DFT results

the P42/nmc tetragonal modification of Hf0.5Zr0.5O2 (clamped to the polar phase's (011) plane at -2% biaxial strain, in its own lowest orientation, one quasi-random Hf16Zr16O64 cell) was studied in PBEsol (remark: not checked against measurements), where its average high-frequency dielectric constant ε_∞ equals 5.40.
Within LDA, P21/c monoclinic HfO2 with cation-site Y (12.5%) and anion-site F (6.25%) (stress-free, one quasi-random Hf28Y4O60F4 cell) (remark: not checked against measurements) is found to have an average high-frequency dielectric constant ε_∞ of 4.74.
the tetragonal (P42/nmc) phase of HfO2 doped with Y on 6.25% of cation sites, with 1.56% of the O sites vacant for charge compensation (clamped to the polar phase's (001) plane at -3% biaxial strain, in its own lowest orientation, one quasi-random Hf30Y2O63 cell) was studied in r2SCAN+rVV10 (remark: not checked against measurements), where its average high-frequency dielectric constant ε_∞ equals 4.72.
the tetragonal (P42/nmc) phase of Hf0.5Zr0.5O2 doped with Sc on 6.25% of cation sites, with 1.56% of the O sites vacant for charge compensation (clamped to the polar phase's (111) plane at +1% biaxial strain, in its own lowest orientation, one quasi-random Hf15Zr15Sc2O63 cell) was studied in LDA (remark: not checked against measurements), where its average high-frequency dielectric constant ε_∞ equals 5.34.
monoclinic Hf0.5Zr0.5O2 of space group P21/c doped with La (6.25% of cation sites) and Ga (6.25% of cation sites), compensated by vacancies on 3.12% of O sites (stress-free, one quasi-random Hf14Zr14La2Ga2O62 cell) was studied in PBEsol (remark: not checked against measurements), where its average high-frequency dielectric constant ε_∞ equals 5.04.
Within r2SCAN, the tetragonal (P42/nmc) phase of ZrO2 doped with Er on 6.25% of cation sites, with 1.56% of the O sites vacant for charge compensation (clamped to the polar phase's (001) plane at 0% biaxial strain, in its own lowest orientation, one quasi-random Zr30Er2O63 cell) (remark: not checked against measurements) is found to have an average high-frequency dielectric constant ε_∞ of 4.98.
tetragonal (P42/nmc) Hf0.5Zr0.5O2 with Al on 6.25% of the cation sites, Y on 6.25% of the cation sites and compensating vacancies on 3.12% of the O sites (stress-free, one quasi-random Hf14Zr14Al2Y2O62 cell) was studied in r2SCAN (remark: not checked against measurements; the tetragonal cell is distorted, and is tetragonal only on average), where its average high-frequency dielectric constant ε_∞ equals 4.68.
Within r2SCAN, Sn-doped m-ZrO2 (P21/c), 6.25 cat% Sn (stress-free, one quasi-random Zr30Sn2O64 cell) (remark: not checked against measurements) is found to have an average high-frequency dielectric constant ε_∞ of 4.83.
Sn-doped m-HfO2 (P21/c), 12.5 cat% Sn (stress-free, one quasi-random Hf28Sn4O64 cell) was studied in r2SCAN+rVV10 (remark: not checked against measurements), where its average high-frequency dielectric constant ε_∞ equals 4.56.
Within PBEsol, polar o-Hf0.5Zr0.5O2 with 18.8% of the cations replaced by Bi and 4.69% of the O sites left vacant as compensation (stress-free, one quasi-random Hf13Zr13Bi6O61 cell) (remark: not checked against measurements; the polar phase is strongly distorted) is found to have an average high-frequency dielectric constant ε_∞ of 5.64.
tetragonal (P42/nmc) ZrO2 with Ge on 12.5% of the cation sites, with the dopants filling adjacent cation planes in turn, normal to the polar phase's c axis (stress-free, Zr28Ge4O64 cell) was studied in r2SCAN+rVV10 (remark: not checked against measurements), where its average high-frequency dielectric constant ε_∞ equals 4.98.
monoclinic (P21/c) ZrO2 with La on 6.25% of the cation sites and compensating vacancies on 1.56% of the O sites, with the dopants filling adjacent cation planes in turn, normal to the polar phase's b axis (stress-free, Zr30La2O63 cell) was studied in r2SCAN (remark: not checked against measurements), where its average high-frequency dielectric constant ε_∞ equals 4.83.
tetragonal (P42/nmc) ZrO2 co-doped with La on 12.5% and Ti on 6.25% of the cation sites, with compensating vacancies on 3.12% of the O sites (stress-free, one quasi-random Zr26La4Ti2O62 cell) was studied in HSE06 (remark: not checked against measurements; the tetragonal cell is distorted, and is tetragonal only on average), where its average high-frequency dielectric constant ε_∞ equals 4.65.
t-HfO2 (space group P42/nmc) with uncompensated vacancies on 1.56% of the O sublattice (stress-free, Hf32O63 cell) was studied in HSE06 (remark: not checked against measurements), where its average high-frequency dielectric constant ε_∞ equals 4.60.
Within PBEsol, La,W-codoped polar orthorhombic Hf0.5Zr0.5O2 (Pca2₁) with 12.5% La and 6.25% W on the cation sites (stress-free, one quasi-random Hf13Zr13La4W2O64 cell) (remark: not checked against measurements) is found to have an average high-frequency dielectric constant ε_∞ of 5.39.
polar o-HfO2 with 3.12% of the cations replaced by Be and 1.56% of the O sites left vacant as compensation (stress-free, one quasi-random Hf31BeO63 cell) was studied in LDA (remark: not checked against measurements), where its average high-frequency dielectric constant ε_∞ equals 5.07.